Calculated properties

AlFe14Mn [Cmmm] (uniaxial [001] strain of +0.5%) was studied in PBEsol, where its maximum distance from Al to its first-shell neighbors equals 2.791 Å and its average strain perpendicular to the loading direction equals -0.134 %.

SiV5 [Cmmm] was studied in rMS-RPBEl (remark: doubtful: it includes the strain energy of another functional's geometry), where its E_f equals -0.27 eV atom⁻¹.